Compound	Symmetry	System	Theory	Remark	Interstitial hydrogen binding energy [eV]	Partial atomic volume of a single added H atom [Å3]	Change in total magnetization of the cell upon insertion of one H atom [Bohr magnetons]
intermetallic NdNi4In	#216	H interstitial	r²SCAN	4f moments left out	0.38	4.4	0.00
cobalt beryllium silicide (Co2BeSi)	#225	H interstitial	r²SCAN	-	-1.41	4.0	0.11
NbCu4Al8	I4/mmm	interstitial H	r²SCAN	-	-0.76	2.9	0.00
Mg3Pd13Sb2	P4/mmm	interstitial H	r²SCAN	-	0.54	2.3	0.00